compound, symmetry, system, method, result, experiment
Mn11AuSe12, C2/m, -, r2SCANh, calculated band gap 0.09 eV, -
neodymium iridate, R-3, -, DFT-r2SCAN, formation energy -2.12 eV/atom, -
Sr2RhTaO6, P21/c, -, DFT-r2SCAN, volume 12.5 Å³/atom, -
Pt3AlSi5, Imm2, -, DFT-r2SCAN, volume 16.0 Å³/atom, -
Hf2Bi, P4/nmm, -, DFT-r2SCAN, density 12.60 g/cm³; energy above competing phases 97 meV/atom; cohesive energy 5.12 eV/atom; states at Fermi level 0.79 per eV per atom, -
YWSbO6, P2/c, -, DFT-r2SCAN, volume 13.9 Å³/atom, -
CaHf2ZrN4, P2/m, -, DFT-r2SCAN, magnetic moment 0.00 μB/atom, -
Y4CuZn3, Im-3m, -, DFT-r2SCAN, mean energy of a set of vacancies 1.35 eV, -
zircon-type LuVO4, I41/amd, (100) surface, the study of adsorption in HSE06 (starting from r2SCAN's structures), adsorption energy of H by HSE06 -0.28 eV, -
Sc7Pd40BeSn8, I4/mmm, (112) slab, DFT-r2SCAN, surface energy 1.58 J/m2, -
Ba4HfO6, R-3c, -, DFT-r2SCAN, magnetic moment 0.00 μB/atom, -
Pt3Sn4Se4, P1, -, r2SCAN+rVV10, density 9.29 g/cm³; energy above competing phases 23 meV/atom; cohesive energy 4.51 eV/atom, -
TbRu2P, Pnma, -, DFT-r2SCAN, formation energy -0.75 eV/atom, -
GaB2N3, Cmc21, -, "a calculation of effective masses (r2SCAN on HSE06's structure, without spin-orbit coupling)", holes' distance to the next band at their edge 0.01 eV, -
CuV2O6, Pbcn, "(310) surface, slab: large", the study of adsorption in HSE06+D4 (starting from r2SCAN's structures), adsorption energy of OH by HSE06+D4 1.95 eV, -
Ba9PbBi16O34, P1, -, DFT-HSE06, calculated band gap 2.54 eV, -
ZnNiP2S6, P21, -, DFT-HSE06, calculated least direct gap 2.77 eV, -
Li2SrGeS4, I-42m, -, an optimally tuned hybrid with spin-orbit coupling, calculated band gap 4.05 eV, band gap = 3.75 eV (tetragonal)
SrCa2ONF, Pnma, -, DFT-HSE06, calculated band gap 1.81 eV, -
ScInAl2O6, R3, -, DFT-r2SCAN, shear modulus 108 GPa; Young's modulus 273 GPa, -
Pt6SnTe, I4mm, -, DFT-r2SCAN, shear modulus 32 GPa; Young's modulus 92 GPa, -
AgMg6GaSe8, P-42m, -, DFT-r2SCAN, magnetic moment 0.00 μB/atom, -
Ta12InGa3SnC8, P3m1, -, DFT-r2SCAN, density 13.05 g/cm³; energy above competing phases 23 meV/atom; cohesive energy 7.40 eV/atom; states at Fermi level 0.15 per eV per atom, -
Sc3Zr5N8, R-3m, "neutral vacant N site (VN), nitrogen-rich environment", DFT-r2SCAN, formation energy 3.97 eV, -